First-principles data

r2SCAN meta-GGA gives tetragonal Hf$_7$SiO$_{16}$ (P$\bar{4}$m2) a cell volume per atom of 10.8 A^3/atom.

r2SCAN meta-GGA predicts that hexagonal InSc$_3$O (P6$_3$/mmc) has a cell volume per atom of 18.0 A^3/atom.

r2SCAN meta-GGA gives tetragonal Pb$_3$PtCa$_4$ (P4/mmm) a cell volume per atom of 27.2 A^3/atom.

r2SCAN meta-GGA gives Mn2CoH6 (Fm-3m) a cell volume per atom of 6.8 A^3/atom.

r2SCAN meta-GGA predicts that tetragonal Hf$_3$P (I$\bar{4}$) has a cell volume per atom of 19.0 A^3/atom.

r2SCAN meta-GGA gives hexagonal Cr$_3$Ti$_2$Ge (P6$_3$/mmc) a cell volume per atom of 13.9 A^3/atom.

r2SCAN meta-GGA gives tetragonal ZnNa$_2$SiS$_4$ (I$\bar{4}$) a cell volume per atom of 22.0 A^3/atom.

r2SCAN meta-GGA gives tetragonal AlFe$_{10}$Mn$_4$B$_4$ (P$\bar{4}$2m) a cell volume per atom of 10.4 A^3/atom.

r2SCAN meta-GGA predicts that orthorhombic InZnMgBiO$_6$ (Pna2$_1$) has a cell volume per atom of 12.4 A^3/atom.

r2SCAN+rVV10 gives cubic HfOS (P2$_1$3) a cell volume per atom of 15.1 A^3/atom.

r2SCAN meta-GGA predicts that Li3Ga2BTe2S4 (I-42d) has a cell volume per atom of 21.1 A^3/atom.

r2SCAN meta-GGA gives triclinic Zn$_8$TeSe$_2$S$_5$ (P1) a cell volume per atom of 21.4 A^3/atom.